We ran PBEsol on a (10-10)-oriented Ag2In3 surface in P-3m1, #164 (8.1 Å thick layer) and found that its work function is 4.15 eV.
When neutral Li at an interstitial site in SnGeSiN4 in Cc, #9 (28-atom supercell, elemental reference states) is calculated with RPBE+D3 (remark: doubtful: it includes the strain energy of another functional's geometry), the formation energy E_f is 2.06 eV.
We ran PBE+D3 on a freestanding sheet of Bi2Sb2Se3Te3 in C2/m, #12 (1-layer-thick film) and found that its cleavage energy is 0.43 J/m2.
We ran PBEsol on a neutral N interstitial in HfSi5N8 in I-4, #82 (simulation box of 28 atoms) and found that its maximum atomic displacement in the host lattice is 0.865 angstrom.
We ran PBE on a neutral missing Ti atom (site 1 of 2) in Ti5SiN8 in I-4, #82 (simulation box of 28 atoms) (remark: doubtful: the moment doesn't fit the electron count, so bands are partly filled on this k-mesh) and found that its total spin magnetic moment of the cell is 3.452 μ_B and its maximum atom-resolved spin moment is 0.240 μ_B.
When B2 CoAl in Pm-3m, #221 is calculated with PBEsol, the electronic density of states near the Fermi level (within about 0.4 eV) is 0.422 states/eV per atom.
We ran PBE on Ga on the Sn site in SnGe5 in P3m1, #156 (sublattice concentration 1/4) and found that its substitution energy is -0.20 eV.
When a freestanding sheet of Ti4S4TeSe3 is calculated with LDA, the calculated energy gap between occupied and unoccupied states is 0.000 eV.